At the r2SCAN level, a Ga atom (bonded to 4 O; 3.30 Å from the defect) at interstitial H (charge +1; as a hydroxyl; nearest metals Zn at 2.3 Å, Ga at 2.4 Å, Zn at 2.8 Å, Ga at 3.0 Å and Ga at 3.1 Å) in amorphous gallium zinc oxide with an atomic Ga:Zn ratio of 2:1 (remark: not checked against measurements; a learned potential made the glass; without the cell's charged background, about 0.2 eV higher per unit of positive charge; with the core hole its sign may differ) shows an initial-state Ga 1s core-level binding energy shift relative to the Ga average in the defect-free film of -0.10 eV and a Ga 1s binding energy shift in the initial-state approximation, relative to the same atom without the defect of -0.03 eV.

According to r2SCAN on r2SCAN+rVV10 geometries, a surface Al atom (bonded to 5 O, and to N of the adsorbate; 1.9 Å below the adsorbate-free surface's top heavy atom) beside intact adsorbed EtNH2 on amorphous Al2O3 with 7.2 OH per nm² (coverage 0.90 per nm²) (remark: one small patch, and a learned potential made the glass; the surface is metastable, as it has a lower form) has a ground-state q_Bader(Al) of 2.51 e and a Bader charge on Al in the core-hole state, including the charge of the hole of 2.94 e.

According to PBEsol ΔSCF on r2SCAN+rVV10 geometries, an N atom (in C2H6N; bonded to 2 C, and to Ti of the surface) of the adsorbed product of the step SiH(NMe2)3 → SiH(NMe2)2* + NMe2* on bare (100) face of TiN (adsorbed at an areal density of 0.86/nm²) (remark: its lab check passed, but had no case like this; the program warned about the relaxation's electronic state; the product may have lower forms) has an EB(N 1s) (EF = 0, calibrated to one experimental line) of 397.88 eV and a N 1s chemical shift referenced to the substrate's own N 1s line of 0.45 eV.

According to HSE06, sodium incorporated on the magnesium sublattice in B1 magnesium oxide (charge 0, spin 1/2, about Cs symmetry, nucleus: O with 6 Mg at 2.09 to 2.14 Å, 2.88 Å from the atom with the most spin) (remark: HSE06, which gave the structure, may spread the hole too far; its structure isn't quite that of the measured centre) has a Np↑ − Np↓ in the atom's PAW sphere of 0.054 electrons.